Calculated properties

Crystal & System & Theory & Remark & Result \\
\hline
gaseous V(OtBu)4 & - & ωB97M-V//PBE0-D3(BJ) & - & ground-state spin multiplicity (2S+1) 2 \\
gaseous Au(PH3)⁺ & cation of: (phosphine)gold & ωB97M-V//ωB97X-D3(BJ) & - & multiplicity of the electronic ground state 1 \\
gaseous W(OSiH2OSiH2Cl)Cl4 & - & ωB97M-V//ωB97X-D3(BJ) & - & ground-state spin multiplicity (2S+1) 2 \\
gaseous PHEt⁺ & rearranged, cation of: ethylhydridophosphorus & ωB97M-V//ωB97X-D3(BJ) & - & multiplicity of the electronic ground state 1 \\
gaseous MoCp2Br2 & name: dibromobis(cyclopentadienyl)molybdenum & ωB97M-V//ωB97X-D3(BJ) & - & multiplicity of the electronic ground state 1 \\
gaseous MoOF2 & - & ωB97M-V//PBE0-D3(BJ) & - & ground-state spin multiplicity (2S+1) 3 \\
gaseous TeS & name: tellurium monosulfide & ωB97M-V//ωB97X-D3(BJ) & - & multiplicity of the electronic ground state 3 \\
gaseous [AgI]2 & - & ωB97M-V//PBE0-D3(BJ) & - & ground-state spin multiplicity (2S+1) 1 \\
gaseous [Cu(triaz)]2 & triaz: 1,3-diisopropyltriazenido & ωB97M-V//PBE0-D3(BJ) & - & ground-state spin multiplicity (2S+1) 1 \\
gaseous WF4(NH2)⁻ & anion of: amidotetrafluorotungsten & ωB97M-V//ωB97X-D3(BJ) & - & multiplicity of the electronic ground state 3 \\
gaseous Mo(NCMe)2⁻ & anion of: bis(acetonitrile)molybdenum & ωB97M-V//ωB97X-D3(BJ) & spin-contaminated & multiplicity of the electronic ground state 4 \\
gaseous Nb(SH)2⁺ & cation of: bis(sulfanyl)niobium & ωB97M-V//ωB97X-D3(BJ) & - & multiplicity of the electronic ground state 3 \\
gaseous Au(OH) & name: hydroxogold & ωB97M-V//ωB97X-D3(BJ) & - & multiplicity of the electronic ground state 1 \\
gaseous InMe(hfac)⁻ & anion of: (hexafluoroacetylacetonato)(methyl)indium & ωB97M-V//ωB97X-D3(BJ) & - & multiplicity of the electronic ground state 1 \\
gaseous WOI2 & name: diiodooxotungsten & ωB97M-V//ωB97X-D3(BJ) & - & multiplicity of the electronic ground state 3 \\
gaseous V(OMe)2 & name: dimethoxovanadium & ωB97M-V//ωB97X-D3(BJ) & - & multiplicity of the electronic ground state 4 \\
gaseous BF2(OH2)⁻ & in loosely held pieces, anion of: aquadifluoroboron & ωB97M-V//ωB97X-D3(BJ) & - & multiplicity of the electronic ground state 1 \\
gaseous MoClF4 & - & ωB97M-V//ωB97X-D3(BJ) & - & ground-state spin multiplicity (2S+1) 2 \\
gaseous Ru(dmpd)2⁻ & rearranged, anion of: bis(2,4-dimethylpentadienyl)ruthenium & ωB97M-V//ωB97X-D3(BJ) & the ion is at best metastable & multiplicity of the electronic ground state 2 \\
gaseous V(NMe2)4⁺ & cation of: tetrakis(dimethylamido)vanadium & ωB97M-V//ωB97X-D3(BJ) & - & multiplicity of the electronic ground state 1 \\
gaseous WO(OH)2 & name: dihydroxooxotungsten & ωB97M-V//ωB97X-D3(BJ) & - & multiplicity of the electronic ground state 1 \\
gaseous Sr(OH)⁻ & anion of: hydroxostrontium & ωB97M-V//ωB97X-D3(BJ) & - & multiplicity of the electronic ground state 1 \\
gaseous AsMe2 & - & ωB97M-V//PBE0-D3(BJ) & - & ground-state spin multiplicity (2S+1) 2 \\
gaseous IrCp(NH3)⁺ & cation of: ammine(cyclopentadienyl)iridium & ωB97M-V//ωB97X-D3(BJ) & - & multiplicity of the electronic ground state 2 \\
gaseous Al(AsH3)⁻ & anion of: (arsine)aluminium & ωB97M-V//ωB97X-D3(BJ) & - & multiplicity of the electronic ground state 3 \\
gaseous PtBr2(CO)2⁺ & cation of: dibromodicarbonylplatinum & ωB97M-V//ωB97X-D3(BJ) & - & multiplicity of the electronic ground state 2 \\
gaseous Ir(thd)(CO)2⁺ & cation of: dicarbonyl(2,2,6,6-tetramethyl-3,5-heptanedionato)iridium & ωB97M-V//ωB97X-D3(BJ) & - & multiplicity of the electronic ground state 2 \\
gaseous Al(CF3) & name: (trifluoromethyl)aluminium & ωB97M-V//ωB97X-D3(BJ) & - & multiplicity of the electronic ground state 1 \\
gaseous PdO⁺ & cation of: palladium monoxide & ωB97M-V//ωB97X-D3(BJ) & - & multiplicity of the electronic ground state 4 \\
gaseous CdEt & - & ωB97M-V//PBE0-D3(BJ) & - & ground-state spin multiplicity (2S+1) 2 \\
gaseous Rh(allyl)(CO)⁻ & anion of: (allyl)(carbonyl)rhodium & ωB97M-V//ωB97X-D3(BJ) & - & multiplicity of the electronic ground state 2 \\
gaseous BFI⁻ & anion of: fluoroiodoboron & ωB97M-V//ωB97X-D3(BJ) & - & multiplicity of the electronic ground state 1 \\